Simulation summary

Formula & Space group & Case & Functional & Average DOS within approximately ±0.4 eV of the Fermi level [states/eV per atom] \\
\hline
trigonal Mo$_{3}$W$_{2}$TaN$_{6}$ & P3m1 & (11-20)-plane biaxial strain: +1.5% & WC & 0.680 \\